DFT results

| Formula | Space group | System | Functional | Remark | Result |
|---|---|---|---|---|---|
| In2Sr2O5 (100) | C2/m | 14.4 Å slab | HSE06 | - | electron affinity 2.01 eV |
| Y6CSe3S2 (010) | C2/m | 5.8 Å slab | LDA | - | computed band gap 0.00 eV |
| Zn3Cd3STe5 | P1 | In_Zn (site 1 of 3), 1 out of 6 | r2SCAN | - | lattice constant a 4.443 Å; lattice constant b 7.243 Å; lattice constant c 11.72 Å; mean distance from the doped site to its 4 nearest neighbours 2.882 Å; change in volume per atom 2.856 % |
| WNiLaNaO6 | P2_1/m | Ca_Na, 1 out of 4 | r2SCAN | - | lattice constant a 5.528 Å; lattice constant b 5.504 Å; lattice constant c 7.830 Å; mean distance from the doped site to its 7 nearest neighbours 2.524 Å; change in volume per atom 0.605 % |
| Ru3Sr2O8 | C2/m | - | r2SCAN | - | lattice constant a 11.68 Å; lattice constant b 6.353 Å; lattice constant c 5.163 Å; density 5.600 g/cm³; mean distance to the nearest neighbour 2.056 Å; β of the conventional cell 110.1 ° |
| Nb2Ti3C5 | R-3m | neutral C vacancy (site 3 of 3), 40-atom cell, from the pure elements | BEEF-vdW | doubtful: it includes the strain energy of another functional's geometry | defect formation energy 0.76 eV |
| InGeTe2 | R-3m | - | MS-PBEl | doubtful: it includes the strain energy of another functional's geometry | energy of formation -0.15 eV/atom |
| CoIr4 | - | slab model of the (0001) surface, ~11 Å thick ({111} of the parent cubic lattice) | r2SCAN | - | net moment 0.40 μB/atom |
| Co9WNbTa | Amm2 | neutral W_Co (next to 8 Co, 2 Nb, 1 Ta and 1 W), 24-atom simulation cell | optB86b-vdW | - | density of states within about 0.4 eV of the Fermi level 0.922 states/eV per atom |
| W4BaO12 | Im-3m | neutral V_O, 34-atom simulation cell | HSE06 | - | density of states within about 0.4 eV of the Fermi level 0.210 states/eV per atom |
| Sn2Zr6O | P4/mnc | Ti_Zr (13-fold site), 1 out of 24 | HISS | - | density of states within about 0.4 eV of the Fermi level 0.469 states/eV per atom |
| VNbTi4Si4 | P4/m | - | mBEEF | - | reflectance at 589 nm 50.92 %; refractive index at 589 nm 3.250; extinction coefficient at 589 nm 2.903; refractive index at 193 nm 2.102; extinction coefficient at 193 nm 2.354 |